DFT results

| Compound | Space group | System | Theory | V/N [Å³/atom] |
|---|---|---|---|---|
| Cu10 Ge1 Sn1 | C2/m | under 3 GPa pressure | r²SCAN | 12.4 |
| TiCu2Ga | Fm-3m | - | LDA | 12.7 |
| Au1 F6 La1 | Fm$\bar{3}$m | - | HSE | 21.5 |
| Sn3PbCl8 | Cm | - | SevenNet-l3i5 (machine-learned potential) | 31.3 |
| HgPdAu6 | I4/mmm | - | r²SCAN | 17.5 |
| CsRb2MgBr5 | Immm | +0.75% biaxial strain in the (100) plane | GGA-PBEsol | 36.5 |
| Nb1 O4 Sr2 | I4/mmm | - | r2SCAN+SOC | 14.6 |
| Au1 In1 Sn2 | P4mm | - | r2SCAN+D3(BJ)-ATM | 23.5 |
| Hf2ZnC | P63/mmc | - | PET-OMat-S (machine-learned potential) | 16.5 |
| Al1 Au2 Cu2 In1 Ti2 | P$\bar{4}$m2 | - | BEEF-vdW | 16.5 |
| Cu7 Rh1 | P4/mmm | - | GFN1-xTB (tight binding) | 13.8 |
| Al1 Ga3 S4 | C2 | - | GGA-PBEsol | 20.6 |